Crystal  Space group  Case  Method  Median free path (heat carriers) [nm]  Median speed (heat carriers) [km/s]  Median lifetime (heat carriers) [ps]
zinc aluminum selenide  Fd-3m  calculated at 600 K  r2SCAN  35  2.9  11
La2OS2  P2_1/c  calculated at 300 K  r2SCAN  41  2.4  15
Cd3SeS2  Fdd2  calculated at 300 K  r2SCAN+rVV10  110  1.8  60
ScIn2CrO6  R3  at 300 K  r2SCAN+U  110  3.5  24